tetragonal FePt6Sn (P4/mmm) by r2SCAN meta-GGA => resistivity–mean free path product along the worst axis 21.6 ×10⁻¹⁶ Ω m²